DFT results

| Crystal | Symmetry | Functional | Remark | Excess enthalpy over a mechanical mixture of Cm NbPtS2Se2 and Cm NbPtS2Te2 [meV/atom] |
|---|---|---|---|---|
| NbPtS2TeSe | P1 | PET-OMAD-S (machine-learned potential) | doubtful: it includes the strain energy of another functional's geometry | 6.337 |
| Nb2Pt2S4Te3Se | P1 | PET-OMAD-S (machine-learned potential) | doubtful: it includes the strain energy of another functional's geometry | -4.551 |